{"formula": "IrNbTaTi", "sg": "F-43m, no. 216", "xc": "PET-MAD-S 1.6 (machine-learned potential)", "bulk modulus K [GPa]": 172}
{"formula": "HgSeTe2Zn2", "sg": "Imm2, no. 44", "xc": "DFT-PBEsol", "wavenumber of the lowest-lying optical phonon at the Brillouin zone centre (negative if imaginary) [cm^-1]": 28.78}
{"formula": "SeSiTh", "sg": "I4/mmm, no. 139", "xc": "optB88-vdW", "near-Fermi-level density of states (DOS, window half-width ≈ 0.2 eV) [states/eV per atom]": 0.170}
{"formula": "ClHfS2Tl", "sg": "P21/m, no. 11", "case": "uniaxial [010] strain of +3%", "xc": "DFT-PBEsol", "remark": "doubtful", "total (electronic + ionic) dielectric constant": 25.6}
{"formula": "AlZn3", "sg": "C2/m, no. 12", "case": "+2% (010) biaxial strain", "xc": "DFT-HSE06", "remark": "without LO-TO splitting", "ω_max(Γ) [cm^-1]": 252}
{"formula": "LaY3Ni4", "sg": "Cm", "xc": "MACE-MPA-0 (machine-learned potential)", "G_VRH [GPa]": 22.63, "polycrystalline Young's modulus (Hill) [GPa]": 61.37, "maximum zone-centre vibrational frequency of the computational cell [cm^-1]": 164.4, "ΔE_mix vs. Cmcm LaNi and Cmcm YNi [meV/atom]": 5.645, "Poisson's ratio from the Hill-averaged bulk and shear moduli": 0.356, "speed of sound (longitudinal, polycrystalline) [km s⁻¹]": 3.988}
{"formula": "ordered Hg0.5Zn0.5Se0.75Te0.25", "sg": "Cm, no. 8", "case": "-2.4% (001) biaxial strain", "xc": "DFT-r2SCAN", "unit-cell parameter a [Å]": 13.83, "b lattice parameter [Å]": 4.162, "unit-cell edge length c [Å]": 7.541, "crystallographic density D_x [g/cm³]": 6.933, "average nearest-neighbor distance ⟨d_NN⟩ [Å]": 2.510, "shortest Se–neighbor distance in the first coordination shell [Å]": 2.417}
{"formula": "WSn2", "sg": "I4/mcm", "xc": "OFR2", "calculated band gap [eV]": 0.00}